First-principles data

* VCoCuAl [F-43m]: DFT-r2SCAN elastic shear modulus 67.3 GPa, elastic modulus (E) 178 GPa, ν 0.32, density ρ 6.86 g/cm3, hydrostatic bulk modulus 166 GPa, AU 2.2